Computed values

| Formula | Symmetry | System | Method | Remark | Result |
|---|---|---|---|---|---|
| surface step Al(CH3)* + H* → Al* + CH4* on an IrAl(110) surface terminated by both Al and Ir | - | - | optB88-vdW//rev-vdW-DF2 | the same calculation in rev-vdW-DF2 missed its lab check | activation barrier from the separately adsorbed reactants 2.03 eV |
| Si(100)-(2×1), with one OH and one H on each dimer, and every OH on the same side of the row | - | band of the symmetric Si-C stretch of CH3 bonded to Si (mixed with the symmetric Si-O stretch of O bonded to two Si; rock of CH3 bonded to Si; one mode per cell) at the reacting site after the step O-H* + SiMe3(NMe2) → O-SiMe3* + HNMe2, 1.2 nm² cell | rev-vdW-DF2 | the product may have lower forms | harmonic wavenumber 633 cm-1 |
| adsorbed SiCl2I on Si-terminated CoSi2(111) | - | - | r2SCAN+rVV10//rev-vdW-DF2 | the same calculation in rev-vdW-DF2 missed its lab check | formation energy (against HCl(g), SiH4(g), HI(g) and H2(g)) -3.64 eV |
| cubic Al | Fm-3m | (111) cleavage through a layer of interstitial H, 4.84 H atoms/nm² (1 per 3 primitive surface cells), charge-neutral supercell, cleaved between atomic layers 2.30 Å apart | DFT-r2SCAN | - | change in the relaxed work of separation per H atom (its segregation energy from the crystal to the new surface, negative if it embrittles) -0.60 eV; relative change in the relaxed work of separation (from the pure crystal's) -24.7 % |
| an O vacancy holding one H in amorphous Ga-Zn oxide (Ga:Zn = 2:1) | - | charge -1, with H bonded to Ga at 1.52 Å, and 2.54 Å from the nearest O | DFT-r2SCAN | a learned potential made the glass; this method's wavenumbers just missed their lab check | highest harmonic wavenumber of H 2076 cm-1; Bader charge of H -0.37 e |
| V-for-Nb substitution at a (11-20)-plane 180° domain wall in the R3c phase of LiNbO3 | - | Y-type wall, q = 0, defect at (0, 0, 0) in the rhombohedral cell of the paraelectric parent, 82 Å² of wall per defect | HSE06 on r2SCAN+rVV10 geometries | not checked against measurements | binding energy to the wall (positive if they attract) -0.022 eV; size of its energy difference between the two domains 0.002 eV |
| gas-phase dissociative electron attachment e⁻ + SiMeF → SiF + CH3⁻ | - | - | r2SCAN-D4//ωB97X-D3(BJ) | not checked against measurements | thermochemical threshold energy at 0 K 3.12 eV |
| hydroxylated (101) surface of α-cristobalite SiO2, 4.9 OH nm⁻², all single silanols | - | reaction O-H* + Si(nPr)Cl3 → O-Si(nPr)Cl2* + HCl (first ligand exchange), A = 1.63 nm² per surface cell | transition-state theory on rev-vdW-DF2//r2SCAN+rVV10 | r2SCAN+rVV10 missed its lab check on barriers; a higher saddle may lie on the way | log10 of the rate of crossing the barrier in s⁻¹ (from the gas at 1 Torr, per free site, 100 °C) -6.0; log10 of the rate of crossing the barrier in s⁻¹ (from the gas at 1 Torr, per free site, 200 °C) -5.0; log10 of the rate of crossing the barrier in s⁻¹ (from the gas at 1 Torr, per free site, 300 °C) -4.4; log10 of the rate of crossing the barrier in s⁻¹ (from the gas at 1 Torr, per free site, 400 °C) -3.9; log10 of the rate constant of crossing the barrier in s⁻¹ (from the adsorbed state, 100 °C) 0.1; log10 of the rate constant of crossing the barrier in s⁻¹ (from the adsorbed state, 200 °C) 2.4 |
| sapphire (Al2O3) | - | C on the O site complexed with C on the Al site, q = -1 | DFT-r2SCAN | such values missed their lab check, which had only other elements | initial-state Al 2p binding-energy shift from the perfect crystal (one atom 2.3 Å from the defect's centre) -0.95 eV; initial-state Al 2p binding-energy shift from the perfect crystal (one atom 2.4 Å from the defect's centre) -0.87 eV; initial-state Al 2p binding-energy shift from the perfect crystal (one atom 2.5 Å from the defect's centre) -0.56 eV; initial-state Al 2p binding-energy shift from the perfect crystal (one atom 3.4 Å from the defect's centre) -1.17 eV |
| bare, unpassivated (110) RuAl | - | C atom (bonded to 3 H and Al) of intact adsorbed AlMe2(OiPr), adsorption density 1.00 nm⁻² | RPBE ΔSCF on r2SCAN+rVV10 geometries | not checked against measurements; at best metastable, as a reacted form is lower | core-level C 1s binding-energy shift (relative to C bonded to 3 H and Al in gaseous AlMe2(OiPr), after adding the adsorbate-free surface's work function) -1.42 eV |
| rutile TiO2 with 2 In for Ti and 1 Mo for Ti in 8 formula units | - | lowest arrangement found, stress-free, space group Imm2, the ideal rutile cell's axes a ≤ b | DFT-PBEsol | the same calculation in PBEsol on the r2SCAN+rVV10 structure missed its lab check | optical permittivity along a 5.83; optical permittivity along b 5.83; optical permittivity along c 6.54 |
| reaction Ta(HI)N* → TaN* + HI* on N-terminated ε-TaN(10-11) | - | - | rev-vdW-DF2 | the saddle is mainly another motion than the bond's breaking; further bonds break past the saddle | Ta-I distance in the transition state (breaking bond) 2.93 Å; magnitude of the transition state's imaginary frequency (rigid slab) 612 cm-1; net Bader charge on the adsorbate in the transition state 0.07 e; zero-point correction to the forward barrier -0.08 eV |